| compound | case | theory | remark | result |
|---|---|---|---|---|
| hydroxylated α-cristobalite SiO2(101) with 4.9 single silanols per nm² | reaction O-ZnMe* + O3 → O-Zn(OOOMe)* (oxidant's insertion; following O-H* + ZnMe2 → O-ZnMe* + CH4; the grafted Zn is bonded to one O of the surface), periodic surface cell, 1.63 nm² | rev-vdW-DF2//r2SCAN+rVV10 | not checked against measurements; a spin crossing wasn't calculated; its electronic state is in doubt; one determinant describes ozone poorly; the surface has already gained unpaired spins | ΔE‡ (from the adsorbed state) 0.03 eV; Ea,overall (largest energy increase from any state to a later one) 0.03 eV |
| a-In–Ga–Zn–O with cation ratio In:Ga:Zn = 2:1:3 | O atom (neighbours Zn at 2.04 Å (which has 5 O), In at 2.07 Å (4 O), In at 2.12 Å (5 O), Zn at 2.14 Å (5 O); 2.73 Å from the defect) at an O vacancy (charge 0; the missing O was bonded to 2 In and 1 Zn; nearest metals In at 1.7 Å, In at 2.2 Å, Zn at 2.4 Å, In at 3.0 Å and In at 3.1 Å), smeared by 1 eV, energy axis anchored to the peak position measured for ZnO | r2SCAN with a full core hole | not checked against measurements; a learned potential made the glass | absolute height of the 1st of 3 peaks in the oxygen K-edge absorption spectrum 0.82 Mb; peak absorption cross section at the oxygen K edge (2nd peak out of 3) 0.74 Mb; σ_peak (O K-edge XAS, peak 3 of 3) 0.51 Mb |
| interstitial C near the interface of nitrided SiO2 on the polar faces of 4H-SiC | 5.6 Å into the amorphous SiO2 from interface 2, the C face, (000-1), of 4H-SiC against nitrided SiO2, bonded to 2 O + 1 Si at charge +2, bonded to 1 O + 2 Si at charge -2 | hybrid DFT (HSE06) | one site in one model; this method missed its lab check | isotropic hyperfine constant a_iso for C-13 on the atom carrying the most spin, charge state +1 170.4 MHz |
| a-In–Ga–Zn–O with cation ratio In:Ga:Zn = 10:1:1 | In atom (bonded to 4 O; to 5 O without the defect; 2.76 Å from the defect) at interstitial H (charge +1; as a hydroxyl; nearest metals In at 2.6 Å, In at 2.6 Å, Zn at 2.7 Å, In at 2.8 Å and In at 3.3 Å) | DFT (r2SCAN) | not checked against measurements; a learned potential made the glass; without the cell's charged background, about 0.2 eV higher per unit of positive charge; with the core hole its sign may differ | In 1s binding energy shift in the initial-state approximation, relative to the In mean in the pristine film 0.44 eV; defect-induced initial-state shift in the In 1s binding energy of the same atom 0.27 eV |